Calculated properties

With r2SCAN+D3(BJ)-ATM+SOC, we obtain for Sr substituting for La (13-fold site) in Mg3La4Y in P4/mmm (1 in 16) a density of states within about 0.4 eV of the Fermi energy of 1.151 states/eV per atom.

With DFT-r2SCAN, we obtain for InSc$_{2}$Mg in P4/mmm a density of states within about 0.4 eV of the Fermi energy of 0.788 states/eV per atom.